First-principles data

CRh3Sc (221) surface (No. 221) by r²SCAN -> E_surf 2.20 J/m2
D022 Pd3V (001) surface by r²SCAN -> E_surf 1.97 J/m2
YPd2Ga2 (I4/mmm), (114) surface by r²SCAN -> E_surf 1.25 J/m2
Re5Tc3Zr4 (10-11) surface (No. 187) by r²SCAN -> E_surf 2.91 J/m2
B2 RuAl (Pm-3m), (210) surface by r²SCAN -> E_surf 2.69 J/m2
OsSc (210) surface (No. 221) by r²SCAN -> E_surf 2.27 J/m2
PdRe2 (0001) surface (No. 164) by r²SCAN -> E_surf 1.48 J/m2
beta-BMo (111) surface by r²SCAN -> E_surf 2.63 J/m2